surface reaction Al(CH3)2_ads → Al(CH3)_ads + CH3_ads over Rh(100) / RPBE//rev-vdW-DF2 (remark: this method puts whole depositions too far uphill) / surface reaction energy ΔE, each adsorbate in its own cell -0.80 eV